Calculated properties

Calculations on tetragonal ScYInGa (space group P4mm) with vdW-DF3-opt2 yield an average DOS within approximately ±0.2 eV of the Fermi level of 0.556 states/eV per atom and a mean magnitude of the group velocity on the Fermi surface of 3.686 10⁵ m/s.

Calculations on IrLiIn2 (space group Fm-3m) (on the lattice of IrRhIn2) with GGA-PBEsol yield an average DOS within approximately ±0.2 eV of the Fermi level of 0.356 states/eV per atom, a mean magnitude of the group velocity on the Fermi surface of 9.105 10⁵ m/s, a Drude plasma energy ħω_p averaged over directions of 7.053 eV and a (ρλ)_avg over directions of 9.482 10⁻¹⁶ Ω m².

With mBEEF, we obtain for MgTaNi2 (space group P4/mmm) an average DOS within approximately ±0.2 eV of the Fermi level of 0.493 states/eV per atom and a mean magnitude of the group velocity on the Fermi surface of 4.289 10⁵ m/s.

With AM05, we obtain for tetragonal Pt$_2$MgGa (space group P4/mmm) an average DOS within approximately ±0.2 eV of the Fermi level of 0.293 states/eV per atom.

Calculations on Mo2NiB2 (space group Immm) with optPBE-vdW yield an average DOS within approximately ±0.2 eV of the Fermi level of 0.381 states/eV per atom.

Calculations on Mo4CuGa (space group I422) with TM yield an average DOS within approximately ±0.2 eV of the Fermi level of 0.652 states/eV per atom.

Calculations on orthorhombic YNiB$_2$ (space group Amm2) with r²SCAN+rVV10+SOC yield an average DOS within approximately ±0.2 eV of the Fermi level of 0.573 states/eV per atom and a mean magnitude of the group velocity on the Fermi surface of 2.832 10⁵ m/s.

Calculations on hexagonal Zr$_2$S (space group P6$_3$/mmc) (-1.5% [0001] uniaxial strain) with GGA-PBEsol yield an average DOS within approximately ±0.2 eV of the Fermi level of 0.393 states/eV per atom, an E$_{strain}$ of 2.918 meV/atom and a uniaxial stress (tension positive) of -3.305 GPa.

With vdW-DF2, we obtain for monoclinic LaAuAl (space group C2/m) an average DOS within approximately ±0.2 eV of the Fermi level of 0.625 states/eV per atom.

Calculations on hexagonal LaPtP (space group P6$_3$/mmc) (using the LaPtAs cell parameters) with r²SCAN+SOC yield an average DOS within approximately ±0.2 eV of the Fermi level of 0.254 states/eV per atom.

Calculations on Ti$_2$GeC MAX phase (space group P6$_3$/mmc) with DFT-LDA yield an average DOS within approximately ±0.2 eV of the Fermi level of 0.406 states/eV per atom.

With r²SCAN, we obtain for tetragonal CoNiZn$_2$ (space group P4/mmm) an average DOS within approximately ±0.2 eV of the Fermi level of 0.319 states/eV per atom, a mean magnitude of the group velocity on the Fermi surface of 5.848 10⁵ m/s, a spin polarization around the Fermi energy of -9.14 % and a maximum atom-resolved spin moment of 1.647 μB.